| Formula | Symmetry | Case | Theory | Electron affinity [eV] |
|---|---|---|---|---|
| HfTi₂Pd₄Sb₄ | I4̄2m | (110) slab, outermost layer HfPd₂Sb₂, subsurface Pd, from the bulk band edges | r²SCAN | 4.0 |
| BiAl₂S₄ | P4/nnc | (100) slab, outermost layer 2 S, subsurface BiAl₂, from the bulk band edges | HSE06 | 3.8 |
| In(SeO3)(OH) | P-1 | (001) surface, ending in 2 O over Se, from the bulk band edges | HSE06 | 2.9 |
| MoF₃ | R3̄c | (101̄4) slab, outermost layer F, subsurface MoF, from the bulk band edges | HSE06 | 3.2 |